First-principles data

Task: estimate the r2SCAN+U result for tetragonal Na$_2$MoF$_6$ in P4$_2$/mnm (remark: the magnetic order is undecided).
Answer: maximum local moment m$_{max}$ 1.11 μ_B, spontaneous magnetization 0.18 T and energy advantage of parallel spin alignment over the best alternative arrangement 0.0 meV per magnetic atom